{"formula": "VPtB3", "sg": "Cmcm, #63", "case": "(010)-oriented surface", "xc": "PBEsol", "surface energy per unit area [J m⁻²]": 1.4}
{"formula": "Lu2CdSe4", "sg": "Pnma, #62", "case": "(101)-oriented surface", "xc": "r2SCAN+rVV10", "surface energy per unit area [J m⁻²]": 0.7}
{"formula": "Ba2NiH4", "sg": "Pnma, #62", "case": "(102)-oriented surface, spin-restricted", "xc": "r2SCAN+rVV10", "remark": "may be polar", "surface energy per unit area [J m⁻²]": 0.8}
{"formula": "FeCoB", "sg": "Ima2", "case": "(101) surface", "xc": "r²SCAN", "surface energy per unit area [J m⁻²]": 2.7}
{"formula": "GaSnTaO6", "sg": "Pbcn, #60", "case": "(011)-oriented surface", "xc": "r²SCAN", "surface energy per unit area [J m⁻²]": 1.5}
{"formula": "CuMg3AlTe5", "sg": "C222, #21", "case": "(510)-oriented surface", "xc": "r2SCAN+rVV10", "remark": "may be polar", "surface energy per unit area [J m⁻²]": 0.5}
{"formula": "SrCoGa6", "sg": "P4/mmm", "case": "(113) surface, no spin", "xc": "r²SCAN", "surface energy per unit area [J m⁻²]": 1.0}
{"formula": "Sr3Pt2Cu", "sg": "Pnma, #62", "case": "(102)-oriented surface", "xc": "r²SCAN", "surface energy per unit area [J m⁻²]": 0.6}
{"formula": "Cd14SiTe16", "sg": "I-42m, #121", "case": "(101)-oriented surface", "xc": "r2SCAN+rVV10", "remark": "may be polar", "surface energy per unit area [J m⁻²]": 0.5}
{"formula": "Lu3CuSiS7", "sg": "P63, #173", "case": "(20-21)-oriented surface", "xc": "r²SCAN", "surface energy per unit area [J m⁻²]": 0.7}
{"formula": "NiPdGe", "sg": "P63/mmc, #194", "case": "(11-24)-oriented surface, spin-restricted", "xc": "PBEsol", "remark": "perhaps lowered by a distortion", "surface energy per unit area [J m⁻²]": 1.4}
{"formula": "Na2Sc4S5", "sg": "P-3m1, #164", "case": "(0001)-oriented surface", "xc": "r2SCAN+rVV10", "surface energy per unit area [J m⁻²]": 0.4}
{"formula": "ZrNi3P3", "sg": "I4/mmm, #139", "case": "(107)-oriented surface, spin-restricted", "xc": "r²SCAN", "surface energy per unit area [J m⁻²]": 1.0}
{"formula": "Cu2ZnSiS4", "sg": "Pmn21", "case": "(010) surface", "xc": "r²SCAN", "surface energy per unit area [J m⁻²]": 0.3}
{"formula": "Ta36SnSi17C18", "sg": "P-6m2", "case": "(10-11) surface", "xc": "r²SCAN", "surface energy per unit area [J m⁻²]": 2.3}
{"formula": "Li4YbMg4", "sg": "I4/mmm", "case": "(110) surface", "xc": "r²SCAN", "surface energy per unit area [J m⁻²]": 0.5}
{"formula": "Y2Pd", "sg": "I4/mcm, #140", "case": "(312)-oriented surface", "xc": "r²SCAN", "surface energy per unit area [J m⁻²]": 1.0}
{"formula": "Cd2SnGeN4", "sg": "I-4", "case": "(102) surface", "xc": "r²SCAN", "remark": "may be polar", "surface energy per unit area [J m⁻²]": 1.5}
{"formula": "MgBeC", "sg": "P63/mmc, #194", "case": "(0001)-oriented surface", "xc": "r²SCAN", "remark": "may be polar", "surface energy per unit area [J m⁻²]": 2.1}
{"formula": "AlTaN2", "sg": "P63/mmc, #194", "case": "(10-12)-oriented surface", "xc": "r²SCAN", "surface energy per unit area [J m⁻²]": 2.8}
{"formula": "Ba3AgCdS3F3", "sg": "C222, #21", "case": "(312)-oriented surface", "xc": "r²SCAN", "surface energy per unit area [J m⁻²]": 0.5}
{"formula": "Ba3Pt7Au8", "sg": "Cmmm, #65", "case": "(111)-oriented surface", "xc": "r²SCAN", "surface energy per unit area [J m⁻²]": 1.2}
{"formula": "MgZnO2", "sg": "Pna21, #33", "case": "(110)-oriented surface", "xc": "r²SCAN", "surface energy per unit area [J m⁻²]": 1.3}
{"formula": "Cs6Pb5GaBr18", "sg": "P-1, #2", "case": "(012)-oriented surface", "xc": "r2SCAN+rVV10", "remark": "perhaps lowered by a distortion", "surface energy per unit area [J m⁻²]": 0.2}
{"formula": "Ca4SnS5", "sg": "C2/m", "case": "(101) surface", "xc": "r²SCAN", "surface energy per unit area [J m⁻²]": 0.4}
{"formula": "SrCaPrSbO6", "sg": "P-1, #2", "case": "(100)-oriented surface", "xc": "r²SCAN", "surface energy per unit area [J m⁻²]": 1.2}
{"formula": "InGaI4", "sg": "Pnna, #52", "case": "(100)-oriented surface", "xc": "r2SCAN+rVV10", "surface energy per unit area [J m⁻²]": 0.2}
{"formula": "digallium pentatelluride (Ga2Te5)", "sg": "I4/m, #87", "case": "(100)-oriented surface", "xc": "r2SCAN+rVV10", "surface energy per unit area [J m⁻²]": 0.3}
{"formula": "WC-type zirconium monotelluride", "case": "(21-31)-oriented surface", "xc": "r²SCAN", "surface energy per unit area [J m⁻²]": 0.9}
{"formula": "Li3In3SiTe4Se4", "sg": "Pc, #7", "case": "(100)-oriented surface", "xc": "r2SCAN+rVV10", "surface energy per unit area [J m⁻²]": 0.4}
{"formula": "Nb4C3", "sg": "C2/c", "case": "(13-1) surface", "xc": "r2SCAN+rVV10", "surface energy per unit area [J m⁻²]": 3.1}
{"formula": "lanthanum scandate (LaScO3)", "sg": "R3c, #161", "case": "(11-20)-oriented surface", "xc": "r²SCAN", "surface energy per unit area [J m⁻²]": 1.2}